An ordered monolayer of the carboxylic acid C12H25NO2 (R-COOH → RCOO* + ½ H2, R = 11-aminoundecyl) on bare Rh(111) (5.36 molecules per nm², 1 per cell) was studied in rev-vdW-DF2, where its tail gauche bond count equals 0 per cell, its average number of molecule–surface bonds equals 2 per molecule and its mean O_ads–Rh_surf bond length equals 2.08 Å.

An ordered monolayer of the amine C4H11N (R-NH2 → RNH2*, R = butyl) on pristine Pt(111) (packing density 5 molecules/nm², 1 per supercell) was studied in rev-vdW-DF2, where its tail gauche bond count equals 0 per cell, its average number of molecule–surface bonds equals 1 per molecule and its length of the bond between the molecule's nitrogen atom and the surface platinum atom equals 2.16 Å.

Within rev-vdW-DF2, an ordered monolayer of the thiol C8H18S (R-SH → RS* + ½ H2, R = octyl) on pristine Ni(111) (packing density 3.85 molecules/nm², 1 per supercell) is found to have a tail gauche bond count of 0 per cell, an average number of molecule–surface bonds of 3 per molecule and a mean S_ads–Ni_surf bond length of 2.36 Å.

Within rev-vdW-DF2, an ordered monolayer of the carboxylic acid C9H18O2 (R-COOH → RCOO* + ½ H2, R = octyl) on unfunctionalized ZrN(100) (packing density 3.18 molecules/nm², 1 per supercell) is found to have a tail gauche bond count of 0 per cell, an average number of molecule–surface bonds of 2 per molecule and a mean O_ads–Zr_surf bond length of 2.21 Å.

Within rev-vdW-DF2, an ordered monolayer of the phosphonic acid C4H11O3P (R-PO(OH)2 → RPO3H* + H*, R = butyl, H* on a surface anion) on unfunctionalized AlN(10-10) (packing density 3.24 molecules/nm², 1 per supercell) (remark: protons moved, so the layer isn't quite the equation's product) is found to have a tail gauche bond count of 0 per cell, an average number of molecule–surface bonds of 2 per molecule and a mean O_ads–Al_surf bond length of 1.76 Å.

An ordered monolayer of the carboxylic acid C5H10O2 (R-COOH → RCOO* + ½ H2, R = butyl) on bare Nb(110) (3.72 molecules per nm², 2 per cell) was studied in rev-vdW-DF2 (remark: a carboxylate has bent over, and binds through its carbon too), where its tail gauche bond count equals 0 per cell, its average number of molecule–surface bonds equals 8 per molecule, its mean O_ads–Nb_surf bond length equals 2.22 Å and its mean C_ads–Nb_surf bond length equals 2.50 Å.

An ordered monolayer of the amine C12H27N (R-NH2 → RNH2*, R = dodecyl) on bare hexagonal La$_{2}$O$_{3}$(0001) (packing density 3.74 molecules/nm², 2 per supercell) was studied in rev-vdW-DF2, where its tail gauche bond count equals 0 per cell, its average number of molecule–surface bonds equals 1 per molecule and its mean N_ads–La_surf bond length equals 2.74 Å.

An ordered monolayer of the alcohol C4H10O (R-OH → RO* + H*, R = butyl, H* on a surface anion) on bare rutile GeO2(110) (3.74 molecules per nm², 2 per cell) was studied in rev-vdW-DF2 (remark: sensitive to the slab's thickness; protons moved, so the layer isn't quite the equation's product), where its tail gauche bond count equals 0 per cell, its average number of molecule–surface bonds equals 1 per molecule and its mean O_ads–Ge_surf bond length equals 1.96 Å.